Simulation summary

| compound | space group | system | functional | remark | work function φ [eV] |
|---|---|---|---|---|---|
| (100) orthorhombic Au₂InSb surface | Pmmn | 8.7 Å thick film | DFT (PBEsol) | - | 4.5 |
| CsRhSe2 | P-3m1 | (11-20) surface, 5.8 Å film | vdW-DF2 | - | 3.6 |
| (001) orthorhombic HfNiSc surface | Pnma | 15.3 Å thick film | optB86b-vdW | - | 3.3 |
| (010) orthorhombic AgCo₂F₈Ni surface | Cmmm | 10.2 Å thick film | hybrid DFT (HSE06) | not the ground state | 7.0 |
| half-Heusler HfPtPb | F-43m | (110) surface, 11.3 Å film | DFT (LDA) | - | 4.5 |
| Co2PtSi2 | - | (100) film, about 13 Å thick (on the ordered crystal's own axes) | DFT (PBEsol) | - | 4.9 |
| (010) orthorhombic AsCoTi surface | Pnma | 5.5 Å thick film | DFT (r2SCAN) | - | 4.3 |
| CaTl3 | Pm-3m | (111) surface, 16.5 Å film | hybrid DFT (HSE06) | - | 3.5 |
| (101) tetragonal Al₃Cu₂Ru surface | P4/mmm | 14.2 Å thick film | r2SCAN+rVV10 | - | 4.6 |
| (110) tetragonal Ag₅Al₄ surface | I4/mmm | 12.3 Å thick film | DFT (r2SCAN) | - | 4.5 |
| Zr3O | R-3c | (10-10) surface, 4.8 Å film | DFT (r2SCAN) | - | 3.1 |
| SrMgAg | - | (100) film, about 8 Å thick (on the ordered crystal's own axes), with Cu for the outermost Ag | DFT (LDA) | - | 3.4 |
| (101̄0) hexagonal Ni₂RhSc₃Sn₃ surface | P6̄2m | 12.6 Å thick film | r2SCAN+rVV10 | - | 3.9 |
| (100) tetragonal Cu₈Ge surface | I4/mmm | 7.6 Å thick film | hybrid DFT (HSE06) | - | 4.4 |
| (110) monoclinic Ge₂Mo₂Si₈W₃ surface | C2/m | 7.8 Å thick film | hybrid DFT (HSE06) | - | 4.5 |
| (112̄0) trigonal HfMoN₄Ti₂ surface | P3̄m1 | 4.4 Å thick film | optB88-vdW | - | 3.8 |
| (100) tetragonal IrSi₂Ti₂ surface | P4/mbm | 12.2 Å thick film | DFT (r2SCAN) | - | 4.2 |
| Ca₃Ga₄Si₂ | - | (110)-oriented film, thickness t ≈ 8 Å (ordered-cell indices) | DFT (PBEsol) | - | 4.0 |
| (110) tetragonal Mo₂RuTi₂ surface | I4/mmm | 6.5 Å thick film | rev-vdW-DF2 | - | 4.7 |
| (001) cubic B₁₂Zr surface | Fm3̄m | 3.7 Å thick film | optB88-vdW | - | 6.1 |
| (001) tetragonal CsO₂ surface | I4/mmm | 7.1 Å thick film | rev-vdW-DF2 | - | 4.2 |
| (010) orthorhombic AsNiSc₂ surface | Amm2 | 9.1 Å thick film | DFT (PBEsol) | - | 3.9 |
| (0001) rhombohedral Bi₈Pd₃Pt surface | R3̄ | 3.9 Å thick film | DFT (PBEsol) | doubtful | 3.9 |
| (010) orthorhombic O₄RuW surface | Cmmm | 10.3 Å thick film | DFT (r2SCAN) | - | 5.1 |
| Ba₃Bi₄In₂ | - | (010)-oriented film, ~7 Å thick, indexed on the ordered crystal's axes, outermost In replaced by Tl | hybrid DFT (HSE06) | doubtful: this k-mesh is coarse for a metal | 3.3 |
| (110) tetragonal Al₄NbRu₅ surface | P4/mmm | 6.4 Å thick film | DFT (r2SCAN) | - | 4.7 |
| Ni₃Ta | - | (0001)-oriented film, ≈13-Å-thick layer | DFT (PBEsol) | - | 5.1 |
| TaWReS6 | - | As substituting for S (next to 1 Re and 2 W) in a sheet, 1 in 30 | r2SCAN+rVV10 | - | 5.8 |
| (100) tetragonal AgIn₄ surface | I4/m | 6.9 Å thick film | WC | - | 4.1 |
| RhPdZnGa | P4mm | (110) surface, 10.7 Å film | DFT (PBEsol) | - | 4.9 |
| Ba₅GaMg₄ | - | (110)-oriented film, slab thickness ca. 9 Å, Miller indices {110} in the underlying cubic lattice, Al substitution at the outermost Ga positions | DFT (r2SCAN) | - | 2.6 |
| MgPd3P | - | (010) film, about 8 Å thick (on the ordered crystal's own axes), with Li for the outermost Mg | DFT (r2SCAN) | - | 4.4 |